First-principles data

According to a mean-field microkinetic model on rev-vdW-DF2 (worse than guessing on published processes), the CoSi film grown by thermal ALD from sequential CoCl2 and SiH4 exposures, in that order, on Co/Si-terminated CoSi(100) (doses: 10 Pa for 2 s then 100 Pa for 10 s, with 5 s purges) (remark: this model missed its lab check; growth from the precursor alone may be false; some by-products' volatility is assumed; self-limited growth, off the film's composition; the amount may depend on the film's assumed reach) has a net areal density of Co atoms added per cycle at 300 °C of 19 atoms/nm² and a net areal density of Si atoms added per cycle at 300 °C of 39 atoms/nm². According to PBE0-D3(BJ)//ωB97X-D3(BJ), the gas-phase dissociation WCp(NO) → WCp + NO (remark: not checked against measurements; a ground state's spin is unsure; a structure keeps a stray imaginary mode) has a bond dissociation energy D_0 of 3.93 eV. At the r2SCAN on r2SCAN+rVV10 geometries level, a Si atom (in ClSi; bonded to Cl, and to 2 O of the surface) of reacted SiCl2 (split into ClSi (on Hf and O) and Cl (on Hf)) on hydroxylated monoclinic HfO2(-111), with 2.3 terminal OH and 2.3 bridging OH per nm² (coverage 0.76 per nm²) (remark: other products may be lower) shows a Bader effective charge of silicon in the ground state of 1.68 e, a QTAIM charge of Si in the presence of the core hole, including the hole's charge of 1.79 e and an adsorbate's uptake of Bader electrons in response to core ionisation (overstates the charge transfer) of 0.54. According to r2SCAN-D4/SMD//B3LYP-D4, the aqueous-phase scission of the Si-O linkage by HF with H3O⁺ in the Si(CH3)(OH)2-OSi(OH)3 cluster representing a low-κ organosilicate dielectric (3 more waters included explicitly, 1 mol dm⁻³ etchant with its components already associated, proceeds associatively) (remark: this method missed its lab check) has a G(TS4) − G(separated reactants) for Si-O cleavage at 25 °C of 44.6 kJ mol⁻¹ and a relative Gibbs energy of the post-reaction complex (25 °C, separated reactants as zero) of 6.2 kJ mol⁻¹. According to LAK on r2SCAN geometries, an H atom (neighbours Zn at 1.70 Å (which has 4 O), Zn at 1.83 Å (5 O); nearest O at 2.48 and 2.57 Å) at interstitial H (charge 0; as H on metal; nearest metals Zn at 1.7 Å, Zn at 1.8 Å, Ga at 2.9 Å, Zn at 3.4 Å and Zn at 3.5 Å) in amorphous InGaZnO4 (cooled at 3 K/ps) (remark: a learned potential made the glass; this form is never the stable one in HSE06) has an isotropic hyperfine coupling a_iso(¹H) of 659 MHz, a ¹H HFCC (smallest-magnitude principal component) of 657 MHz, a principal hyperfine parameter A_ii of ¹H (second largest in magnitude) of 658 MHz and a ¹H hyperfine interaction along the principal axis of strongest coupling of 660 MHz. At the r2SCAN-D4//ωB97X-D3(BJ) level, the gas-phase dissociation Ir(MeCp)(C4H6) → Ir(C4H6) + MeCp (ligand: butadiene) (remark: not checked against measurements) shows a bond dissociation energy D_0 of 5.19 eV. At the rev-vdW-DF2 level, the reaction TaH3(Cp)* → TaH2(Cp)* + H* on N-terminated ε-TaN(10-11) (remark: this method missed its lab check) shows an activation barrier relative to the adsorbed reactant of 0.59 eV. According to r2SCAN-D4//ωB97X-D3(BJ), AlCl3 + HI → AlCl2I + HCl (gas-phase protonolysis) has a ΔH_rxn at 298 K of 13.6 kJ mol⁻¹.